According to HSE06 + Boltzmann transport with a constant relaxation time, B1 lanthanum monotelluride (geometry optimized at the r²SCAN level) (remark: the same calculation in r2SCAN missed its lab check on Hall coefficients for a constant mean free path; without dispersion, so weakly bound layers or chains may lie too far apart) has a weak-field ordinary Hall coefficient at 295 K of -3.60 ×10⁻¹⁰ m³/C.
According to PBEsol + Boltzmann transport with a constant mean free path, cubic perovskite BaNbO₃ in #221 (geometry optimized at the r²SCAN level) (remark: the same calculation in r2SCAN missed its lab check) has a weak-field ordinary Hall coefficient at 295 K of -3.23 ×10⁻¹⁰ m³/C.
At the r2SCAN with spin–orbit coupling + Boltzmann transport with a constant relaxation time level, HfCd in #129 (geometry optimized at the r²SCAN level) (remark: the same calculation in r2SCAN missed its lab check on Hall coefficients for a constant mean free path; a component's sign depends on the scattering that is assumed) shows an ordinary R_H at 295 K (H ∥ a, low-field limit, negative if electron-like) of 5.23 ×10⁻¹⁰ m³/C, a normal Hall coefficient at 295 K in a weak magnetic field parallel to c (negative for n-type conduction) of 0.199 ×10⁻¹⁰ m³/C and a low-field ordinary Hall constant at 295 K, averaged over field directions (positive if hole-like) of 3.56 ×10⁻¹⁰ m³/C.
According to r2SCAN with spin–orbit coupling + Boltzmann transport with a constant relaxation time, ordered Mg₀.₅Zn₀.₅Ag in #225 (geometry optimized at the r²SCAN level) (remark: the same calculation in r2SCAN missed its lab check on Hall coefficients for a constant mean free path) has a weak-field ordinary Hall coefficient at 295 K of 0.190 ×10⁻¹⁰ m³/C.
According to r2SCAN + Boltzmann transport with a constant relaxation time, NaPt3O4 in Pm-3n (r2SCAN structure) (remark: this method missed its lab check on Hall coefficients for a constant mean free path) has a weak-field ordinary Hall coefficient at 295 K of 1.24 ×10⁻¹⁰ m³/C.
At the r2SCAN + Boltzmann transport with a constant relaxation time level, LuNiC₂ in #38 (r²SCAN geometry, a < b < c setting) (remark: this method missed its lab check on Hall coefficients for a constant mean free path; the lattice has imaginary phonons at 295 K in one or more functionals; a component's sign depends on the scattering that is assumed; so anisotropic that a polycrystal's value can lie far from the mean) shows an ordinary R_H at 295 K (H ∥ a, low-field limit, negative if electron-like) of 37.0 ×10⁻¹⁰ m³/C, a low-field ordinary Hall constant at 295 K for a field applied along the b direction (positive if hole-like) of 0.200 ×10⁻¹⁰ m³/C, a normal Hall coefficient at 295 K in a weak magnetic field parallel to c (negative for n-type conduction) of 1.12 ×10⁻¹⁰ m³/C and a low-field ordinary Hall constant at 295 K, averaged over field directions (positive if hole-like) of 12.8 ×10⁻¹⁰ m³/C.
At the PBEsol + Boltzmann transport with a constant mean free path level, antifluorite dirhodium phosphide (geometry optimized at the r²SCAN level) (remark: the same calculation in r2SCAN missed its lab check) shows a weak-field ordinary Hall coefficient at 295 K of 2.45 ×10⁻¹⁰ m³/C.
At the PBEsol + Boltzmann transport with a constant relaxation time level, Sc2Ni in Fd-3m (r2SCAN structure) (remark: the same calculation in r2SCAN missed its lab check on Hall coefficients for a constant mean free path) shows a weak-field ordinary Hall coefficient at 295 K of 25.5 ×10⁻¹⁰ m³/C.
According to PBEsol + Boltzmann transport with a constant mean free path, La2C3 in I-43d (r2SCAN structure) (remark: the same calculation in r2SCAN missed its lab check) has a weak-field ordinary Hall coefficient at 295 K of -4.79 ×10⁻¹⁰ m³/C.
At the LAK + Boltzmann transport with a constant relaxation time level, Pd2PbBi in Cmc21 (r2SCAN structure, axes b < a < c) (remark: the same calculation in r2SCAN missed its lab check on Hall coefficients for a constant mean free path; a component's sign depends on the scattering that is assumed) shows an ordinary R_H at 295 K (H ∥ a, low-field limit, negative if electron-like) of -6.07 ×10⁻¹⁰ m³/C, a low-field ordinary Hall constant at 295 K for a field applied along the b direction (positive if hole-like) of 1.86 ×10⁻¹⁰ m³/C, a normal Hall coefficient at 295 K in a weak magnetic field parallel to c (negative for n-type conduction) of -0.537 ×10⁻¹⁰ m³/C and a low-field ordinary Hall constant at 295 K, averaged over field directions (positive if hole-like) of -1.58 ×10⁻¹⁰ m³/C.
At the PBEsol + Boltzmann transport with a constant relaxation time level, A15 Nb3Pt in Pm-3n (r2SCAN structure) (remark: the same calculation in r2SCAN missed its lab check on Hall coefficients for a constant mean free path; the lattice has imaginary phonons at 295 K in one or more functionals; the mean Hall coefficient's sign depends on the scattering that is assumed) shows a weak-field ordinary Hall coefficient at 295 K of 2.71 ×10⁻¹⁰ m³/C.
At the LAK + Boltzmann transport with a constant mean free path level, YMgTl in P-62m (r2SCAN structure) (remark: the same calculation in r2SCAN missed its lab check; the mean Hall coefficient's sign depends on the scattering that is assumed; so anisotropic that a polycrystal's value can lie far from the mean) shows an ordinary R_H at 295 K (H ∥ a, low-field limit, negative if electron-like) of -60.1 ×10⁻¹⁰ m³/C, a normal Hall coefficient at 295 K in a weak magnetic field parallel to c (negative for n-type conduction) of 92.8 ×10⁻¹⁰ m³/C and a low-field ordinary Hall constant at 295 K, averaged over field directions (positive if hole-like) of -9.18 ×10⁻¹⁰ m³/C.
According to r2SCAN with spin–orbit coupling + Boltzmann transport with a constant relaxation time, LuPtP in #187 (geometry optimized at the r²SCAN level) (remark: the same calculation in r2SCAN missed its lab check on Hall coefficients for a constant mean free path; the lattice has imaginary phonons at 295 K in one or more functionals; a component's sign depends on the scattering that is assumed) has an ordinary R_H at 295 K (H ∥ a, low-field limit, negative if electron-like) of -0.034 ×10⁻¹⁰ m³/C, a normal Hall coefficient at 295 K in a weak magnetic field parallel to c (negative for n-type conduction) of 11.3 ×10⁻¹⁰ m³/C and a low-field ordinary Hall constant at 295 K, averaged over field directions (positive if hole-like) of 3.73 ×10⁻¹⁰ m³/C.
At the r2SCAN with spin–orbit coupling + Boltzmann transport with a constant relaxation time level, α-MgPd₃ in #139 (geometry optimized at the r²SCAN level) (remark: the same calculation in r2SCAN missed its lab check on Hall coefficients for a constant mean free path; the mean Hall coefficient's sign depends on the scattering that is assumed) shows an ordinary R_H at 295 K (H ∥ a, low-field limit, negative if electron-like) of -2.62 ×10⁻¹⁰ m³/C, a normal Hall coefficient at 295 K in a weak magnetic field parallel to c (negative for n-type conduction) of -3.01 ×10⁻¹⁰ m³/C and a low-field ordinary Hall constant at 295 K, averaged over field directions (positive if hole-like) of -2.75 ×10⁻¹⁰ m³/C.
According to HSE06 + Boltzmann transport with a constant mean free path, SrZn₅ in #191 (geometry optimized at the r²SCAN level) (remark: the same calculation in r2SCAN missed its lab check) has an ordinary R_H at 295 K (H ∥ a, low-field limit, negative if electron-like) of 1.74 ×10⁻¹⁰ m³/C, a normal Hall coefficient at 295 K in a weak magnetic field parallel to c (negative for n-type conduction) of 0.240 ×10⁻¹⁰ m³/C and a low-field ordinary Hall constant at 295 K, averaged over field directions (positive if hole-like) of 1.24 ×10⁻¹⁰ m³/C.
According to HSE06 + Boltzmann transport with a constant mean free path, YMgPd in P-62m (r2SCAN structure) (remark: the same calculation in r2SCAN missed its lab check; the mean Hall coefficient's sign depends on the scattering that is assumed; so anisotropic that a polycrystal's value can lie far from the mean) has an ordinary R_H at 295 K (H ∥ a, low-field limit, negative if electron-like) of -0.367 ×10⁻¹⁰ m³/C, a normal Hall coefficient at 295 K in a weak magnetic field parallel to c (negative for n-type conduction) of -0.201 ×10⁻¹⁰ m³/C and a low-field ordinary Hall constant at 295 K, averaged over field directions (positive if hole-like) of -0.312 ×10⁻¹⁰ m³/C.